crystal & symmetry & system & theory & remark & result \\
\hline
BP & F$\bar{4}$3m & Shockley partial of 90° character, Burgers vector 1/6⟨112⟩, line along ⟨110⟩, glide plane (111), core structure: glide set, with the single-period reconstruction, dipole array with cores 16 Å apart & r2SCAN meta-GGA & not checked against measurements; the cell has little or no gap, so it may not be converged & θ$_{min}$ at the P core 88 °; θ$_{max}$ at the P core 140 ° \\
BAs & F-43m & Frank partial of interstitial type, Burgers vector 1/3⟨111⟩, line along ⟨110⟩, fault plane (111), lowest core structure found, dipole array with cores 17 Å apart & r2SCAN meta-GGA & not checked against measurements; the cell has little or no gap, so it may not be converged & θ$_{min}$ at the As core 81 °; θ$_{max}$ at the As core 141 ° \\
SiC & F-43m & perfect screw dislocation, Burgers vector 1/2⟨110⟩, line along ⟨110⟩, core structure: shuffle set, in the middle of a six-membered ring, dipole array with cores 15 Å apart & r2SCAN meta-GGA & not checked against measurements & most acute bond angle at the dislocation core 93 °; widest bond angle at the dislocation core 129 °; min. ΔV$_{Voronoi}$/V$_{bulk}$ at the core -2.3 %; max[(V$_{Voronoi}$ − V$_{bulk}$)/V$_{bulk}$] over core atoms 2.9 % \\
BN & F$\bar{4}$3m & Shockley partial of 90° character, b = 1/6⟨112⟩, line direction ⟨110⟩, slip plane (111), lowest-energy core found, periodic dislocation dipole, core separation 12 Å & r2SCAN meta-GGA & not checked against measurements & θ$_{min}$ at the B core 86 °; θ$_{max}$ at the B core 129 °; lower bound of the signed atomic volume change (Voronoi, vs. bulk) at the boron core -6.7 %; max[(V$_{Voronoi}$ − V$_{bulk}$)/V$_{bulk}$] over atoms at the B core 13.0 % \\
indium phosphide InP & F$\bar{4}$3m & non-dissociated 60° dislocation, Burgers vector 1/2⟨110⟩, line along ⟨110⟩, glide plane (111), core structure: glide set, with a 5/7 ring and a single period, dipole array with cores 20 Å apart & r2SCAN meta-GGA & not checked against measurements & θ$_{min}$ at the P core 83 °; θ$_{max}$ at the P core 136 °; lower bound of the signed atomic volume change (Voronoi, vs. bulk) at the phosphorus core -9.4 %; max[(V$_{Voronoi}$ − V$_{bulk}$)/V$_{bulk}$] over atoms at the P core 8.2 % \\
zinc sulfide ZnS & F$\bar{4}$3m & Shockley partial of 30° character, Burgers vector 1/6⟨112⟩, line along ⟨110⟩, glide plane (111), core structure: glide set, unreconstructed, dipole array with cores 18 Å apart & r2SCAN meta-GGA & not checked against measurements & θ$_{min}$ at the S core 86 °; θ$_{max}$ at the S core 135 °; lower bound of the signed atomic volume change (Voronoi, vs. bulk) at the sulfur core -2.3 %; max[(V$_{Voronoi}$ − V$_{bulk}$)/V$_{bulk}$] over atoms at the S core 10.2 % \\
gallium phosphide GaP & F$\bar{4}$3m & interstitial-type Frank partial dislocation, (111) stacking fault bounded by 1/3⟨111⟩ partials running along ⟨110⟩, minimum-energy core found, arrayed dipoles with a core-to-core spacing of 19 Å & r2SCAN meta-GGA & not checked against measurements; the cell has little or no gap, so it may not be converged & θ$_{min}$ at the Ga core 85 °; θ$_{max}$ at the Ga core 136 ° \\
AlAs & F-43m & 90° Shockley partial, Burgers vector 1/6⟨112⟩, line along ⟨110⟩, glide plane (111), core structure: glide set, with the single-period reconstruction, dipole array with cores 20 Å apart & r2SCAN meta-GGA & not checked against measurements; the cell has little or no gap, so it may not be converged & θ$_{min}$ at the As core 89 °; θ$_{max}$ at the As core 139 ° \\
CdTe & F-43m & Frank partial of interstitial type, Burgers vector 1/3⟨111⟩, line along ⟨110⟩, fault plane (111), lowest core structure found, dipole array with cores 24 Å apart & r2SCAN meta-GGA & not checked against measurements & θ$_{min}$ at the Cd core 76 °; θ$_{max}$ at the Cd core 154 °; lower bound of the signed atomic volume change (Voronoi, vs. bulk) at the cadmium core -9.7 %; max[(V$_{Voronoi}$ − V$_{bulk}$)/V$_{bulk}$] over atoms at the Cd core 6.2 % \\